Task: estimate the the study of adsorption in BEEF-vdW (on RPBE's structures) result for the (210) δ-Ni2Si surface.
Answer: standard deviation of the hydrogen adsorption energy over the BEEF-vdW ensemble 0.09 eV, standard deviation of the sulfur adsorption energy over the BEEF-vdW ensemble 0.17 eV and σ_BEEF-vdW(ΔE_ads(H) − ΔE_ads(S)) 0.18 eV

Q: What does the study of adsorption in BEEF-vdW (on RPBE's structures) give for the (110) surface of Zr3Te [I-4]?
A: The standard deviation of the hydrogen adsorption energy over the BEEF-vdW ensemble is 0.06 eV.

Q: What does the study of adsorption in BEEF-vdW (on RPBE's structures) give for the (100) surface of HfZr3BN3 [Pm-3m]?
A: The standard deviation of the hydrogen adsorption energy over the BEEF-vdW ensemble is 0.07 eV, the BEEF-vdW ensemble standard deviation of the OH adsorption energy is 0.30 eV and the BEEF-vdW ensemble uncertainty in the adsorption energy difference between H and OH is 0.27 eV.

Task: estimate the the study of adsorption in BEEF-vdW (on RPBE's structures) result for the (110) PaNi4Pt surface [F-43m].
Answer: standard deviation of the hydrogen adsorption energy over the BEEF-vdW ensemble 0.07 eV, standard deviation of the sulfur adsorption energy over the BEEF-vdW ensemble 0.20 eV and σ_BEEF-vdW(ΔE_ads(H) − ΔE_ads(S)) 0.15 eV